Crystal  Space group  Case  Theory  Remark  Substitution energy [eV]
LaY2In9  P4/mmm  tin on the indium site (site 3 of 4), on 1 of 18 sublattice sites  HSE06  doubtful: it includes the strain energy of another functional's geometry  0.09